m-ZrO2, Cd_Zr defect / DFT-HSE06 (remark: this charge state isn't settled) / nearest-neighbour Cd–O distance, charge state -2: 2.18 Å / Cd off-site displacement, q = -2: 0.07 Å
cuprite Cu2O, Cd_Cu defect / DD-RSH-CAM (remark: this charge state isn't settled) / nearest-neighbour Cd–O distance, charge state +1: 2.05 Å / Cd off-site displacement, q = +1: 0.01 Å / nearest-neighbour Cd–O distance, charge state 0: 2.20 Å / Cd off-site displacement, q = 0: 0.43 Å